Simulation summary

ωB97X-D3(BJ) gives gaseous SnCl3(NEtMe)⁻ (doublet, anion of: trichloro(ethylmethylamido)tin) a NEtMe spin population (Hirshfeld) of 0.06.